Computed values

We ran RPBE//rev-vdW-DF2 on AlCl3(ad) → AlCl2(ad) + Cl(ad) on Al/Co-terminated CoAl(110) precovered with CO at 6.6 × 10¹⁴ cm⁻² (periodic surface cell of 0.91 square nanometres) (remark: the saddle has no imaginary mode on a rigid slab; the layer rearranges into a higher form than its reference, and a lower one may exist) and found that its energy of the transition state relative to the gas-phase reactant is 1.58 eV and its energy of the transition state less that on the clean surface, both relative to the gas is 2.06 eV.

When the band of the skeletal bend at C bonded to O and Ru (mixed with the skeletal bend at Ru bonded to six C and O; the 2nd highest in wavenumber of 3 such; 2 modes per cell) at the reacting site after the step Ru(dmbd)(CO)3 → Ru(dmbd)(CO)2* + CO (dmbd = 2,3-dimethylbutadiene) on hydroxylated α-Al2O3(0001), with 15.3 bridging OH per nm² (1.4 nm² cell) is calculated with GGA-PBEsol (remark: such values missed their lab check in r2SCAN+rVV10; the product may have lower forms; less sure, as it couples to atoms that were held), the harmonic wavenumber (intensity-weighted mean) is 512 cm-1.